Computed values

PET-OMat-S (machine-learned potential) run on MoZrN2 in P-6m2, #187 finished: ΔHf = -0.96 eV/atom
WC run on LuGe2NbO8 in I-4m2, #119 (remark: doubtful: it includes the strain energy of another functional's geometry) finished: ΔHf = -2.31 eV/atom
PBE+D3(BJ) run on NbMoSe4 in Cm finished: ΔHf = -0.77 eV/atom
PET-OMat-S (machine-learned potential) run on NiIrCoRuSi8 in Pmm2, #25 finished: ΔHf = -0.40 eV/atom
DFT-PBEsol run on ZrScAg5Hg in Amm2 finished: ΔHf = -0.14 eV/atom
DFT-PBE run on Mg4SO3 in Pm-3m, #221 finished: ΔHf = -2.06 eV/atom
rev-vdW-DF2 run on ordered Si0.5Ge0.25Sn0.25 in Cm, #8 finished: ΔHf = 0.13 eV/atom
SevenNet-0 (machine-learned potential) run on Zr2TiSnS5Se3, sheet finished: ΔHf = -1.12 eV/atom
DFT (LDA) run on Pt2PdCs2S4 in C2/m, #12 (remark: doubtful: it includes the strain energy of another functional's geometry) finished: ΔHf = -0.86 eV/atom
PET-OMat-S+D3(BJ) (machine-learned potential) run on Mo2S2SeTe in Cm, #8, two-dimensional crystal, 1 layer thick finished: ΔHf = -0.62 eV/atom
rev-vdW-DF2 run on BiSnSbTe4 in R3m, #160, two-dimensional crystal, 1 layer thick finished: ΔHf = -0.16 eV/atom
DFT-PBEsol run on cadmium metastannate in C2/m, #12 finished: ΔHf = -1.43 eV/atom